Relaxed structures from a DFT study of a Si dangling bond (backed by three Si, a centre of the Pb family) near the interface of SiO2 on Si0.75Ge0.25(110) strained to Si

They can include metastable forms and reference structures, such as a clean host or a free molecule. Learned potentials proposed many of the starting structures, and made any amorphous part.

A reaction's end (Ge24H8O74Si128), relaxed in r2SCAN:
234
Lattice="10.8886 0 0 0 11.5491 0 -0.1192 0.8476 31.2664" pbc="T T T"
Si 1.431 4.095 0.601
Si 7.977 6.115 0.648
Si 1.478 7.899 0.604
Si 1.519 0.362 0.686
Si 7.958 2.132 0.686
Si 2.827 5.99 0.745
Si 6.741 4.135 0.849
Si 6.645 8.024 0.793
Si 2.702 9.894 0.805
Si 8.003 9.946 0.772
Si 6.579 0.243 0.873
Si 2.891 2.266 0.856
Si -0.008 0.297 2.539
Si 9.485 2.19 2.514
Si 10.861 4.124 2.505
Si 9.479 6.045 2.493
Ge 0.013 7.959 2.54
Si 9.502 9.921 2.59
Si 5.315 0.263 2.812
Ge 5.412 4.145 2.808
Si 3.994 6.05 2.767
Ge 5.364 7.999 2.779
Si 3.968 9.913 2.772
Si 4.041 2.213 2.852
Si 8.135 2.196 4.501
Si 1.258 4.166 4.523
Si 8.183 6.059 4.516
Si 1.22 0.271 4.575
Si 6.766 0.29 4.635
Si 2.641 6.051 4.65
Si 1.273 7.951 4.61
Ge 8.169 9.904 4.596
Ge 2.588 2.209 4.688
Si 6.841 4.143 4.675
Si 6.798 7.954 4.663
Ge 2.618 9.903 4.695
Si 10.827 0.251 6.534
Ge 9.443 2.175 6.509
Ge 10.842 4.157 6.522
Si 4.061 6.049 6.537
Si 9.474 6.096 6.487
Si 5.439 0.259 6.579
Ge 4.059 2.212 6.622
Si 5.45 4.151 6.57
Si 5.416 7.976 6.576
Si 10.841 7.985 6.556
Si 4.064 9.9 6.602
Si 9.489 9.893 6.584
Ge 8.103 6.066 8.442
Ge 1.325 0.271 8.491
Si 6.771 0.269 8.507
Si 8.103 2.194 8.491
Si 1.316 4.112 8.5
Si 6.754 4.107 8.509
Ge 2.697 6.055 8.498
Si 1.317 8 8.487
Si 6.73 8.01 8.532
Si 2.717 9.878 8.531
Si 8.126 9.902 8.504
Si 2.682 2.225 8.557
Si 9.47 2.191 10.412
Si -0.031 4.089 10.426
Si 4.058 6.089 10.449
Ge 9.525 6.065 10.414
Si -0.002 8.022 10.441
Si 9.495 9.903 10.42
Si 3.994 2.205 10.487
Ge 5.398 4.129 10.475
Si 5.411 7.991 10.488
Si 4.017 9.866 10.493
Ge 5.387 11.818 10.462
Si 10.835 11.824 10.454
Si 8.117 2.195 12.339
Si 2.662 2.191 12.414
Si 1.301 4.104 12.365
Si 6.767 4.097 12.427
Ge 2.658 6.068 12.366
Ge 8.119 6.056 12.399
Si 1.29 8.023 12.417
Si 6.73 7.996 12.441
Si 2.688 9.904 12.438
Ge 8.147 9.903 12.392
Si 1.326 11.81 12.374
Si 6.76 11.837 12.415
Si 4.042 2.174 14.32
Ge 9.502 2.219 14.271
Si 5.41 4.075 14.344
Si -0.008 4.153 14.31
Ge 4.087 6.069 14.336
Si 9.515 6.066 14.321
Si 5.403 11.828 14.336
Si -0.043 7.984 14.365
Si 5.41 8.037 14.398
Si 4.016 9.923 14.406
Si 9.473 9.87 14.379
Ge 0.002 11.786 14.363
Si 1.446 4.1 16.161
Ge 8.06 6.057 16.206
Si 2.768 2.169 16.28
Ge 8.18 2.195 16.288
Si 6.72 4.095 16.284
Si 2.718 6.036 16.266
Si 8.065 9.913 16.26
Si 6.735 11.828 16.271
Si 1.343 11.851 16.35
Ge 1.301 7.974 16.368
Si 6.679 8.024 16.386
Si 2.703 9.925 16.398
Si 0.173 4.196 18.072
Si 9.505 5.944 18.056
Si 4.1 2.183 18.237
Si 9.65 2.328 18.193
Si 4.02 6.003 18.205
Si 10.659 7.974 18.25
Si 9.406 9.966 18.16
Si 5.439 11.797 18.237
Si 5.424 4.117 18.258
Si -0.048 11.814 18.271
Si 5.29 7.948 18.367
Si 3.989 9.97 18.409
H 3.171 2.17 19.407
O 8.613 2.761 19.401
O 8.589 5.515 19.364
O 1.032 4.343 19.488
O 3.058 6.039 19.539
O 8.52 10.088 19.548
O 6.44 11.739 19.546
O 6.374 4.12 19.614
O 0.839 11.577 19.639
O 6.133 7.665 19.775
O 3.1 10.251 19.785
Si 7.954 4.141 19.951
Si 1.895 5.356 20.42
Si 0.247 7.918 20.536
Si 7.435 10.854 20.461
Si 1.746 10.639 20.603
O 0.979 6.545 21.021
O 1.03 9.253 21.033
H 9.803 7.944 21.17
Si 6.143 8.171 21.309
O 6.656 9.708 21.295
O 8.274 4.151 21.506
O 8.131 11.879 21.499
O 2.534 4.53 21.636
O 4.669 8.168 21.981
O 1.922 11.45 21.979
O 7.04 7.199 22.264
O 3.09 2.107 22.523
O 4.98 3.968 22.541
Si 3.38 3.69 22.694
Si 7.731 0.824 22.989
O 6.657 2.02 22.967
Si 8.741 4.6 22.965
O 9.216 6.154 23.055
Si 2.111 0.99 23.16
O 9.979 3.695 23.444
Si 8.122 7.278 23.485
Si 6.106 3.404 23.578
Si 4.468 8.317 23.588
O 8.446 8.873 23.629
O 0.737 1.678 23.682
O 7.009 11.156 23.733
O 9.063 1.24 23.784
O 7.381 4.371 23.838
O 3.259 9.33 23.868
Si 10.226 2.28 24.192
O 2.948 4.046 24.219
O 4.054 6.863 24.183
O 5.853 8.896 24.238
H 0.48 9.652 24.265
Si 7.251 9.716 24.381
O 2.767 11.799 24.441
O 5.343 3.229 25.005
O 7.79 6.873 25.039
Si 2.535 10.273 24.966
O 0.95 9.928 25.055
Si 3.908 3.801 25.509
Si 3.554 6.679 25.728
O 10.115 2.551 25.794
O 1.935 6.826 25.859
O 7.676 9.983 25.917
O 10.23 7.198 26.104
O 9.022 4.898 26.317
O 4.032 5.223 26.26
Si 8.772 6.501 26.279
O 3.148 10.068 26.436
O 3.241 2.722 26.49
O 4.268 7.824 26.545
H 6.061 11.886 26.475
Si 0.748 7.133 26.903
Si 9.449 3.471 26.95
Si 6.717 10.693 27.027
Si 4.115 9.197 27.451
O 5.69 9.574 27.51
O 8.104 7.055 27.643
O 8.147 2.787 27.656
O 1.013 8.486 27.75
O 1.404 1.463 27.863
Si 2.642 2.494 27.953
O 0.682 6.001 28.052
O 10.479 3.669 28.189
O 7.546 11.119 28.348
O 2.156 3.885 28.624
O 3.876 10.806 28.552
O 9.905 12.169 28.608
O 9.713 9.573 28.688
Si 0.724 4.612 28.84
H 2.933 10.902 28.788
O 3.733 1.806 28.914
O 3.718 8.392 28.86
Si 7.513 6.528 29.042
Si 0.39 9.291 28.984
Si 0.567 12.259 29.005
Si 7.565 3.352 29.061
O 7.724 4.942 29.053
O 1.171 10.735 29.089
Si 8.946 10.948 29.076
O 5.988 3.034 29.183
O 5.94 6.879 29.177
H 4.361 10.753 29.388
Si 4.753 7.72 29.885
Si 4.817 2.287 29.988
O 8.358 7.099 30.321
O 8.363 2.795 30.373
O 0.489 4.854 30.426
O 0.55 8.594 30.434
O 0.701 1.396 30.46
O 8.799 10.968 30.68
O 5.464 1.029 30.79
O 3.869 6.753 30.839
O 5.47 8.893 30.776
O 4.018 3.227 31.031
H 5.68 5.001 30.983
H 3.618 10.776 31.017

A reaction's end (Ge24H8O74Si128), relaxed in r2SCAN:
234
Lattice="10.8886 0 0 0 11.5491 0 -0.1192 0.8476 31.2664" pbc="T T T"
H 5.109 9.961 0.264
Si 1.493 4.089 0.542
Si 1.419 7.875 0.64
Si 1.42 0.351 0.669
Si 7.974 2.189 0.668
Si 2.844 6.023 0.666
Si 7.997 6.093 0.65
Si 2.603 9.9 0.711
Si 2.878 2.198 0.78
Si 6.712 4.152 0.837
Si 8.085 9.95 0.81
Si 6.678 0.271 0.864
Si 6.734 8.018 0.862
H 5.422 9.907 0.943
Si 9.496 2.237 2.499
Si 0.035 4.129 2.477
Si 9.508 6.023 2.484
Si 10.856 0.326 2.556
Ge 0.015 7.953 2.593
Si 9.538 9.926 2.631
Si 4.018 6.053 2.701
Si 3.941 9.911 2.695
Si 5.327 0.258 2.77
Si 4.038 2.196 2.788
Ge 5.403 4.134 2.799
Ge 5.373 8.004 2.799
Si 8.138 2.209 4.482
Si 1.291 4.169 4.506
Si 8.19 6.05 4.5
Si 1.231 0.285 4.566
Si 6.764 0.299 4.609
Si 2.67 6.055 4.607
Si 1.297 7.947 4.627
Ge 8.165 9.91 4.601
Ge 2.614 2.209 4.655
Si 6.836 4.143 4.665
Si 6.808 7.949 4.673
Ge 2.626 9.912 4.653
Si 10.835 0.255 6.523
Ge 9.451 2.179 6.49
Ge 10.858 4.157 6.5
Si 4.073 6.052 6.513
Si 9.484 6.093 6.472
Si 5.449 0.262 6.562
Ge 4.07 2.213 6.601
Si 5.457 4.153 6.565
Si 5.425 7.979 6.577
Si 10.848 7.985 6.557
Si 4.071 9.906 6.571
Si 9.497 9.897 6.579
Ge 8.112 6.067 8.431
Ge 1.332 0.273 8.482
Si 6.781 0.27 8.493
Si 2.69 2.225 8.538
Si 8.113 2.196 8.477
Si 1.323 4.112 8.485
Si 6.763 4.108 8.501
Ge 2.703 6.056 8.477
Si 1.324 8.002 8.483
Si 6.739 8.012 8.531
Si 2.726 9.88 8.508
Si 8.137 9.903 8.501
Si 9.478 2.191 10.401
Si -0.023 4.09 10.414
Si 4.064 6.09 10.433
Ge 9.532 6.066 10.405
Si 0.006 8.023 10.439
Si 9.503 9.904 10.419
Ge 5.395 11.819 10.449
Si 10.843 11.824 10.448
Si 4 2.205 10.472
Ge 5.404 4.129 10.465
Si 5.418 7.991 10.483
Si 4.023 9.867 10.477
Si 8.122 2.194 12.329
Si 2.668 2.19 12.403
Si 1.307 4.104 12.356
Si 6.771 4.097 12.419
Ge 2.665 6.067 12.357
Ge 8.124 6.056 12.392
Si 1.297 8.022 12.414
Si 6.734 7.995 12.439
Si 2.696 9.903 12.426
Ge 8.151 9.902 12.391
Si 1.333 11.809 12.369
Si 6.765 11.836 12.406
Si 4.046 2.173 14.312
Ge 9.507 2.217 14.263
Si 5.415 4.074 14.338
Si -0.004 4.152 14.302
Ge 4.09 6.068 14.333
Si 9.518 6.065 14.317
Si 5.408 11.826 14.329
Si -0.039 7.982 14.362
Si 5.415 8.035 14.398
Si 4.021 9.921 14.397
Si 9.475 9.868 14.379
Ge 0.006 11.783 14.359
Si 1.447 4.099 16.157
Ge 8.066 6.056 16.208
Si 2.768 2.167 16.271
Ge 8.187 2.191 16.281
Si 6.728 4.091 16.276
Si 2.719 6.034 16.266
Si 8.07 9.909 16.266
Si 1.343 11.848 16.349
Si 6.74 11.825 16.264
Ge 1.3 7.972 16.369
Si 6.682 8.021 16.392
Si 2.703 9.923 16.389
Si 0.173 4.193 18.069
Si 9.506 5.941 18.064
Si 4.101 2.181 18.226
Si 9.653 2.323 18.189
Si 5.43 4.11 18.246
Si 4.024 5.993 18.204
Si 9.405 9.966 18.173
Si 5.439 11.796 18.225
Si 10.662 7.972 18.258
Si -0.043 11.81 18.277
Si 5.284 7.945 18.37
Si 3.989 9.97 18.398
H 3.175 2.17 19.4
O 8.617 2.753 19.401
O 8.595 5.506 19.375
O 1.03 4.339 19.487
O 6.433 11.739 19.541
O 6.375 4.112 19.606
O 3.08 6.006 19.554
O 8.518 10.094 19.564
O 0.838 11.578 19.653
O 6.105 7.67 19.796
O 3.104 10.254 19.778
Si 7.953 4.13 19.95
Si 1.902 5.338 20.424
Si 0.266 7.914 20.541
Si 7.423 10.86 20.465
Si 1.756 10.639 20.604
O 1.004 6.541 21.025
O 1.047 9.251 21.044
H 9.827 7.94 21.185
Si 6.116 8.189 21.323
O 6.642 9.719 21.306
O 8.255 4.128 21.511
O 8.099 11.888 21.513
O 2.516 4.492 21.642
O 4.636 8.211 21.997
O 1.951 11.448 21.984
O 7 7.218 22.292
O 3.114 2.093 22.605
O 4.969 3.974 22.561
Si 3.372 3.688 22.722
Si 7.714 0.828 23.006
O 6.627 2.012 23.007
Si 8.726 4.596 22.963
O 9.192 6.154 23.027
Si 2.101 0.976 23.182
O 9.97 3.707 23.454
Si 8.109 7.274 23.492
Si 6.089 3.408 23.603
Si 4.46 8.332 23.604
O 0.723 1.682 23.659
O 8.432 8.87 23.664
O 9.055 1.252 23.776
O 7.372 4.369 23.847
O 7.022 11.159 23.777
O 3.224 9.287 23.973
Si 10.219 2.284 24.188
O 2.939 4.09 24.237
O 4.13 6.86 24.211
O 5.833 8.918 24.25
H 0.393 9.588 24.184
Si 7.239 9.713 24.417
O 2.688 11.758 24.486
O 5.322 3.249 25.031
O 7.814 6.849 25.047
O 0.82 9.898 24.984
Si 2.402 10.239 24.994
Si 3.878 3.801 25.536
Si 3.618 6.686 25.744
O 10.121 2.528 25.792
O 2.023 6.962 25.851
O 7.599 9.943 25.975
O 10.29 7.122 26.092
O 9.043 4.871 26.335
O 4.013 5.223 26.305
Si 8.809 6.472 26.276
O 3.182 2.697 26.464
O 2.888 10.009 26.527
H 6.626 12.265 26.455
O 4.396 7.823 26.582
Si 0.799 7.046 26.902
Si 9.46 3.436 26.96
Si 6.767 10.912 26.992
O 5.327 10.251 27.216
Si 4.097 9.245 27.281
O 8.137 2.784 27.645
O 8.15 7.073 27.622
O 1.423 1.29 27.842
Si 2.671 2.305 27.935
O 0.881 5.77 27.874
O 0.976 8.307 27.886
O 10.492 3.585 28.202
O 7.473 10.951 28.443
O 9.876 12.052 28.547
O 2.186 3.646 28.712
O 9.634 9.443 28.701
O 3.859 1.583 28.757
Si 0.799 4.476 28.812
O 3.887 8.842 28.855
Si 7.507 3.384 29.017
O 7.625 4.978 28.979
Si 7.477 6.566 28.993
O 5.906 7.003 29.019
Si 0.544 12.126 28.988
O 5.927 3.074 29.075
Si 0.3 9.17 29.052
O 1.067 10.596 29.135
Si 8.926 10.85 29.092
Si 4.795 7.865 29.821
Si 4.854 2.178 29.88
H 3.406 10.291 29.924
O 8.319 2.868 30.335
O 8.297 7.094 30.3
O 0.636 1.336 30.417
O 0.544 4.872 30.364
O 0.424 8.49 30.516
O 3.758 6.92 30.626
O 3.382 10.977 30.607
O 5.715 1.089 30.695
O 8.867 10.927 30.701
O 5.604 8.83 30.817
O 3.97 3.044 30.92
H 5.626 5.035 30.98

A reaction's end (Ge24H8O74Si128), relaxed in r2SCAN:
234
Lattice="10.8886 0 0 0 11.5491 0 -0.1192 0.8476 31.2664" pbc="T T T"
O 4.602 9.876 0.131
Si 1.458 4.119 0.548
Si 2.755 9.94 0.497
Si 1.471 0.332 0.613
Si 2.824 6.041 0.647
Si 1.473 7.965 0.563
Si 8.001 2.183 0.676
Si 8.053 6.079 0.659
Si 2.853 2.246 0.777
Si 6.748 4.153 0.844
Si 8.039 9.958 0.787
Si 6.665 0.307 0.916
Si 6.763 7.972 0.886
Si 0.012 0.317 2.516
Si 9.527 2.222 2.498
Si 0.034 4.136 2.486
Si 9.554 6.052 2.487
Ge 0.066 7.989 2.54
Si 9.536 9.937 2.596
Si 4.01 6.066 2.681
Si 3.878 9.918 2.686
Si 5.288 0.238 2.785
Si 4.029 2.202 2.777
Ge 5.397 4.143 2.783
Ge 5.345 8.038 2.781
Si 8.141 2.21 4.467
Si 1.298 4.175 4.506
Si 8.198 6.067 4.483
Si 1.233 0.281 4.556
Si 6.765 0.303 4.595
Ge 2.613 2.211 4.649
Si 6.846 4.152 4.643
Si 2.67 6.067 4.594
Si 1.298 7.965 4.612
Si 6.806 7.958 4.644
Ge 8.172 9.915 4.579
Ge 2.636 9.918 4.677
Si 10.835 0.26 6.51
Ge 9.452 2.184 6.48
Si 5.464 4.16 6.547
Ge 10.858 4.163 6.494
Si 4.077 6.06 6.498
Si 9.484 6.099 6.463
Si 10.85 7.99 6.542
Si 5.456 0.267 6.555
Ge 4.076 2.218 6.59
Si 5.432 7.985 6.561
Si 4.079 9.911 6.582
Si 9.498 9.901 6.564
Ge 8.115 6.071 8.422
Ge 1.334 0.277 8.47
Si 6.786 0.275 8.486
Si 2.694 2.229 8.527
Si 8.115 2.201 8.468
Si 1.327 4.116 8.476
Si 6.764 4.113 8.488
Ge 2.707 6.061 8.464
Si 1.326 8.007 8.471
Si 6.743 8.015 8.518
Si 2.729 9.884 8.511
Si 8.14 9.907 8.489
Si 9.481 2.195 10.392
Si -0.019 4.093 10.406
Si 4.066 6.093 10.424
Ge 9.535 6.068 10.397
Si 0.01 8.025 10.429
Si 9.506 9.906 10.408
Ge 5.397 11.821 10.44
Si 10.846 11.827 10.438
Si 4.002 2.208 10.463
Ge 5.405 4.132 10.454
Si 5.42 7.994 10.472
Si 4.025 9.87 10.476
Si 8.124 2.197 12.32
Si 1.311 4.106 12.349
Ge 2.669 6.069 12.35
Si 2.671 2.191 12.394
Si 6.772 4.098 12.409
Ge 8.126 6.057 12.383
Si 1.299 8.024 12.406
Si 6.735 7.996 12.43
Si 2.698 9.904 12.423
Ge 8.154 9.903 12.381
Si 1.334 11.81 12.361
Si 6.767 11.838 12.397
Si 4.048 2.172 14.305
Ge 9.51 2.218 14.252
Si 5.417 4.074 14.33
Si -0.002 4.153 14.293
Ge 4.091 6.068 14.33
Si 9.519 6.065 14.308
Si 5.411 11.826 14.32
Si -0.037 7.982 14.354
Si 5.417 8.035 14.392
Si 4.022 9.922 14.393
Si 9.476 9.867 14.371
Ge 0.006 11.783 14.351
Si 1.447 4.097 16.15
Ge 8.067 6.054 16.2
Si 2.768 2.166 16.263
Ge 8.191 2.191 16.271
Si 6.731 4.09 16.268
Si 2.719 6.033 16.264
Si 8.073 9.907 16.26
Si 1.342 11.847 16.343
Si 6.747 11.825 16.253
Ge 1.298 7.971 16.364
Si 6.682 8.019 16.387
Si 2.701 9.922 16.381
Si 0.174 4.188 18.063
Si 9.507 5.936 18.055
Si 4.103 2.178 18.216
Si 9.655 2.318 18.181
Si 5.433 4.106 18.239
Si 4.022 5.986 18.205
Si 9.405 9.96 18.171
Si 5.444 11.795 18.211
Si 10.661 7.966 18.255
Si -0.042 11.805 18.275
Si 5.276 7.942 18.364
Si 3.992 9.973 18.385
H 3.18 2.166 19.392
O 8.616 2.748 19.391
O 8.592 5.502 19.365
O 1.03 4.331 19.482
O 6.432 11.734 19.532
O 6.375 4.106 19.602
O 3.091 5.982 19.564
O 8.51 10.082 19.557
O 0.843 11.577 19.648
O 6.087 7.67 19.798
O 3.121 10.273 19.767
Si 7.955 4.125 19.94
Si 1.899 5.325 20.427
Si 0.274 7.913 20.537
Si 7.417 10.853 20.457
Si 1.768 10.64 20.596
O 1.002 6.533 21.019
O 1.077 9.24 21.014
H 9.84 7.95 21.19
Si 6.088 8.194 21.322
O 6.631 9.718 21.305
O 8.267 4.123 21.501
O 8.094 11.88 21.505
O 2.493 4.477 21.655
O 4.603 8.231 21.987
O 1.971 11.447 21.973
O 6.959 7.218 22.3
O 3.116 2.081 22.624
O 4.953 3.977 22.563
Si 3.358 3.677 22.731
Si 7.705 0.83 22.992
O 6.61 2.009 22.98
Si 8.723 4.597 22.954
O 9.165 6.163 23.025
Si 2.093 0.96 23.184
O 9.973 3.721 23.46
Si 8.07 7.27 23.494
O 0.716 1.683 23.642
Si 6.082 3.403 23.588
Si 4.417 8.338 23.594
O 8.389 8.861 23.689
O 9.036 1.275 23.763
O 7.367 4.36 23.832
O 7.014 11.169 23.778
O 3.164 9.258 23.986
Si 10.216 2.285 24.174
O 4.107 6.854 24.189
O 5.784 8.941 24.24
O 2.933 4.075 24.254
Si 7.196 9.72 24.418
O 2.67 11.751 24.502
H 0.328 9.204 24.868
O 0.759 10.061 24.87
O 5.33 3.245 25.026
O 7.78 6.828 25.049
Si 2.36 10.236 25.001
Si 3.893 3.798 25.539
Si 3.617 6.684 25.728
O 10.123 2.516 25.784
O 2.017 6.948 25.862
O 10.286 7.108 26.021
O 7.525 9.947 25.987
O 9.048 4.856 26.322
O 4.023 5.227 26.298
Si 8.804 6.454 26.251
H 6.526 0.72 26.426
O 3.23 2.704 26.504
O 4.406 7.824 26.548
O 2.851 9.956 26.53
Si 9.453 3.417 26.948
Si 0.771 7.015 26.886
Si 6.693 10.93 26.99
Si 4.067 9.214 27.299
O 5.266 10.263 27.275
O 8.119 2.773 27.625
O 8.191 7.055 27.62
O 1.397 1.343 27.814
O 0.889 8.296 27.84
O 0.812 5.757 27.87
Si 2.651 2.337 27.952
O 10.465 3.561 28.209
O 7.416 11.015 28.433
O 9.816 12.106 28.526
O 2.162 3.683 28.717
O 9.559 9.473 28.684
O 3.814 1.634 28.843
Si 0.754 4.474 28.826
O 3.898 8.727 28.851
O 0.985 10.62 28.938
Si 0.497 12.156 28.933
Si 7.533 3.374 29.013
O 7.746 4.957 29.007
Si 7.53 6.538 28.993
O 5.937 6.893 28.996
Si 0.239 9.198 28.993
O 5.933 3.143 29.058
Si 8.876 10.896 29.069
Si 4.803 7.737 29.777
Si 4.83 2.328 29.889
O 8.296 2.802 30.333
O 8.316 7.109 30.3
H 2.614 10.974 30.278
O 0.622 1.319 30.385
O 0.496 4.877 30.372
O 0.425 8.567 30.47
O 3.787 6.827 30.635
O 5.649 1.189 30.723
O 8.808 10.97 30.677
O 5.657 8.717 30.772
O 3.973 3.203 30.928
H 4.836 11.511 30.888
H 5.702 5.052 30.957
H 4.853 9.895 30.962

A reaction's end (Ge24H8O74Si128), relaxed in r2SCAN:
234
Lattice="10.8886 0 0 0 11.5491 0 -0.1192 0.8476 31.2664" pbc="T T T"
Si 1.481 4.113 0.574
Si 7.983 6.15 0.65
Si 1.45 7.907 0.638
Si 1.447 0.37 0.686
Si 7.983 2.204 0.689
Si 2.852 6.039 0.69
Si 2.666 9.924 0.749
Si 2.882 2.234 0.822
Si 6.726 4.181 0.842
Si 6.678 8.073 0.837
Si 8.04 9.981 0.805
Si 6.647 0.296 0.873
Si 9.504 2.247 2.514
Si 0.012 4.163 2.491
Si 9.487 6.068 2.496
Si 10.866 0.332 2.562
Ge 0.018 7.982 2.581
Si 9.52 9.945 2.62
Si 4.01 6.069 2.725
Si 3.936 9.935 2.739
Si 5.312 0.273 2.774
Si 4.037 2.221 2.821
Ge 5.41 4.158 2.805
Ge 5.356 8.03 2.788
Si 8.136 2.221 4.49
Si 1.275 4.192 4.518
Si 8.181 6.074 4.512
Si 1.226 0.298 4.58
Si 6.761 0.311 4.608
Si 2.659 6.073 4.623
Si 1.286 7.968 4.629
Ge 8.164 9.926 4.603
Ge 2.6 2.23 4.672
Si 6.838 4.159 4.673
Si 6.798 7.973 4.665
Ge 2.621 9.927 4.69
Si 10.829 0.268 6.534
Ge 9.444 2.191 6.5
Ge 10.846 4.172 6.511
Si 4.066 6.065 6.522
Si 9.476 6.111 6.483
Si 5.444 0.278 6.564
Ge 4.062 2.228 6.612
Si 5.452 4.166 6.569
Si 5.419 7.992 6.576
Si 10.843 8 6.563
Si 4.07 9.919 6.595
Si 9.492 9.91 6.584
Ge 8.106 6.077 8.44
Ge 1.327 0.283 8.49
Si 6.774 0.281 8.497
Si 2.684 2.236 8.548
Si 8.106 2.206 8.485
Si 1.317 4.122 8.492
Si 6.756 4.119 8.505
Ge 2.698 6.066 8.485
Si 1.32 8.012 8.489
Si 6.734 8.022 8.53
Si 2.72 9.89 8.524
Si 8.129 9.914 8.504
Si 9.472 2.198 10.407
Si -0.029 4.096 10.419
Si 4.059 6.096 10.439
Ge 9.527 6.072 10.412
Si 0 8.03 10.442
Si 9.497 9.911 10.42
Si 3.996 2.212 10.48
Ge 5.399 4.136 10.47
Si 5.412 7.997 10.482
Si 4.019 9.874 10.487
Ge 5.389 11.825 10.453
Si 10.836 11.831 10.452
Si 8.117 2.197 12.335
Si 2.663 2.193 12.408
Si 1.303 4.106 12.359
Si 6.767 4.1 12.421
Ge 2.659 6.07 12.359
Ge 8.12 6.058 12.397
Si 1.291 8.025 12.417
Si 6.73 7.998 12.435
Si 2.69 9.906 12.433
Ge 8.146 9.905 12.391
Si 1.327 11.812 12.37
Si 6.76 11.84 12.41
Si 4.042 2.171 14.315
Ge 9.504 2.217 14.267
Si 5.409 4.073 14.337
Si -0.007 4.152 14.303
Ge 4.085 6.067 14.333
Si 9.515 6.064 14.321
Si 5.404 11.825 14.332
Si -0.043 7.982 14.365
Si 5.408 8.034 14.389
Si 4.016 9.921 14.401
Si 9.472 9.867 14.378
Ge 0.002 11.783 14.357
Si 1.445 4.094 16.155
Ge 8.059 6.05 16.208
Si 2.766 2.162 16.274
Ge 8.182 2.19 16.284
Si 6.721 4.088 16.274
Si 2.715 6.031 16.265
Si 8.065 9.905 16.262
Si 1.342 11.843 16.343
Si 6.739 11.823 16.266
Ge 1.296 7.968 16.371
Si 6.678 8.017 16.375
Si 2.702 9.917 16.393
Si 0.168 4.185 18.063
Si 9.499 5.931 18.062
Si 4.1 2.171 18.229
Si 9.648 2.316 18.192
Si 5.424 4.103 18.244
Si 4.021 5.988 18.202
Si 9.402 9.953 18.166
Si 5.443 11.788 18.23
Si 10.655 7.959 18.257
Si -0.05 11.8 18.263
Si 5.294 7.934 18.354
Si 3.997 9.96 18.399
H 3.174 2.161 19.402
O 8.621 2.745 19.411
O 8.598 5.495 19.38
O 1.028 4.332 19.478
O 3.073 6.006 19.547
O 6.436 11.725 19.547
O 6.374 4.104 19.599
O 8.519 10.081 19.558
O 0.844 11.561 19.624
O 6.16 7.646 19.751
O 3.117 10.253 19.777
Si 7.95 4.122 19.953
Si 1.898 5.33 20.417
Si 0.264 7.904 20.541
Si 7.425 10.838 20.466
Si 1.756 10.63 20.589
O 0.996 6.527 21.024
O 1.06 9.235 21.012
H 9.828 7.935 21.191
Si 6.149 8.142 21.287
O 6.641 9.685 21.292
O 8.231 4.126 21.518
O 8.105 11.859 21.518
O 2.518 4.477 21.627
O 4.66 8.11 21.933
O 1.934 11.458 21.952
O 7.035 7.177 22.261
O 3.099 2.076 22.601
O 4.963 3.952 22.556
Si 3.363 3.668 22.71
Si 7.711 0.801 23.009
O 6.637 1.999 22.993
Si 8.711 4.572 22.973
O 9.203 6.123 23.048
Si 2.084 0.954 23.172
O 9.948 3.666 23.45
Si 8.121 7.258 23.479
Si 4.444 8.275 23.531
Si 6.08 3.382 23.598
O 8.418 8.858 23.629
O 0.718 1.665 23.68
O 9.039 1.215 23.808
O 3.197 9.245 23.797
O 6.983 11.137 23.755
O 7.356 4.353 23.861
Si 10.206 2.253 24.201
O 2.923 4.072 24.223
O 4.08 6.827 24.178
O 5.809 8.878 24.193
Si 7.21 9.683 24.377
O 2.692 11.71 24.453
O 0.796 9.992 24.749
H 0.363 9.137 24.761
Si 2.399 10.166 24.863
O 5.297 3.196 25.017
O 7.834 6.865 25.049
Si 3.86 3.767 25.517
Si 3.636 6.654 25.733
O 10.107 2.533 25.803
O 2.043 6.954 25.919
O 7.589 9.911 25.934
O 10.316 7.19 26.088
O 9.089 4.911 26.332
O 4.017 5.185 26.283
Si 8.837 6.51 26.277
O 2.919 9.81 26.354
H 6.577 12.22 26.409
O 3.136 2.696 26.463
O 4.494 7.744 26.54
Si 0.806 7.105 26.949
Si 9.466 3.466 26.961
Si 6.753 10.873 26.953
Si 4.113 9.158 27.234
O 5.341 10.168 27.196
O 8.184 7.099 27.635
O 8.137 2.837 27.66
O 1.402 1.373 27.916
O 0.976 8.418 27.865
Si 2.647 2.396 27.962
O 0.792 5.882 27.981
H 3.214 11.178 27.99
O 10.494 3.623 28.206
O 7.473 10.957 28.396
O 9.85 12.108 28.571
O 2.178 3.765 28.697
O 9.64 9.486 28.718
H 3.342 11.007 28.692
O 3.855 1.747 28.799
Si 0.765 4.538 28.849
O 3.861 8.7 28.781
O 7.69 5.019 29.027
Si 7.544 6.608 29.027
Si 0.508 12.198 29.042
Si 7.547 3.426 29.054
O 5.985 7.061 29.124
Si 0.311 9.233 29.078
Si 8.907 10.886 29.085
O 5.97 3.132 29.156
O 1.024 10.675 29.238
Si 4.789 7.89 29.831
Si 4.866 2.254 29.933
O 8.374 7.141 30.327
O 8.357 2.883 30.364
O 0.51 4.872 30.412
O 0.599 1.409 30.471
O 0.457 8.505 30.515
O 5.675 1.091 30.714
O 3.822 6.925 30.697
H 4.383 10.431 30.716
O 8.806 10.964 30.691
O 5.496 8.998 30.808
O 3.584 10.978 30.762
O 4.001 3.118 30.991
H 5.643 5.052 30.986
